| Formula | System | Theory | Remark | Electron affinity [eV] |
|---|---|---|---|---|
| CdI2 | sheet, parallel-stacked bilayer with I directly above non-interfacial I | HSE06@PBE | - | 3.63 |
| PbSe | sheet, bilayer, 180° twist, Pb above a hollow site | DFT-LDA | doubtful | 5.62 |
| Bi2Te3 | sheet, bilayer, parallel stacking, Te over Bi | rev-vdW-DF2 | - | 4.54 |
| GeBrI | sheet | DFT (PBE) | doubtful | 4.06 |
| GaSe | sheet, two layers, parallel, Se over a hollow | PBE+D3(BJ) | - | 3.96 |
| AsSbSe2Te | sheet, two layers, turned 180°, Se over Te | PBEsol+D3(BJ) | doubtful | 4.85 |
| MoS2 | sheet, bilayer, 180° twist, S above a hollow site | PBE+D3(BJ) | - | 4.18 |
| PtSSe | sheet, 2L, θ = 180°, Se atop Se | DFT (PBE) | doubtful | 5.19 |